Within DFT (r2SCAN), Ag5F5O (C2/m, #12) is found to have a C11 of 92.7 GPa, a C12 of 55.2 GPa, a C13 of 64.4 GPa, a C22 of 70.5 GPa, a C23 of 55.8 GPa and a C33 of 90.3 GPa. Within r2SCAN shifted to the HSE06 gap, MgAu2F8 (I-4) is found to have a real part of the refractive index at 589 nm with the electric field perpendicular to c of 1.77 and a RI at 589 nm (along c) of 1.56.